Computed values

According to DFT-HSE06, the (110) face of Al₄Ru₅Ti (P4/mmm) (t_film = 4.2 Å) (remark: doubtful: it includes the strain energy of another functional's geometry) has a surface energy of 2.67 J/m2.
According to HSE12, ClIPb (P3m1) has a computed band gap of 3.70 eV.
According to DFT-PBEsol, Ag₃AuCaIn₂Mg (Cm) has a volume of 19.6 Å³/atom.
According to r²SCAN+rVV10, a sheet of Bi₃Ga₂SbTe₉ (Cm) (1 ML) has a cleavage energy of 0.28 J/m2.
According to MS-B86bl, the (101̄0) face of LaRuZn (P6̄2m) (t_film = 18.0 Å) (remark: doubtful: it includes the strain energy of another functional's geometry) has a surface energy of 1.07 J/m2.
According to DFT-r2SCAN, a neutral vacant Mg site (8-fold site) in AgMg₄Y₅ (P4/mmm) (40-atom simulation cell) has a density of states within about 0.4 eV of the Fermi level of 0.963 states/eV per atom.
According to DFT-HSE06, LiO₂Sb (P4/nmm) has a density of 4.915 g/cm³, a mean distance to the nearest neighbour of 2.019 Å and a mean distance from Sb to its nearest neighbour of 1.915 Å.
At the DFT-r2SCAN level, a neutral H interstitial in PtNi3Zn4 (Pmmm) (32-atom cell) shows a largest shift of a host atom of 0.148 Å.
At the DFT-PBEsol level, Al₂Hf₃Nb (P3̄m1) shows a lowest optical phonon at the zone centre (negative if imaginary) of 58.52 cm⁻¹.
At the vdW-DF3-opt2 level, 2Ha-Se₂Ta shows a density of states within about 0.4 eV of the Fermi level of 0.666 states/eV per atom.
According to optPBE-vdW, a neutral interstitial H atom in MgNiSc₂ (P4/mmm) (32-atom simulation cell) has a density of states within about 0.4 eV of the Fermi level of 0.781 states/eV per atom.
According to PBEsol+SOC, Fe replacing Be in β-BeO (1 of 16 replaced) has a net spin moment of the cell of 3.999 μB, a largest spin moment on one atom of 3.415 μB and a largest orbital moment on one atom, in size of 0.119 μB.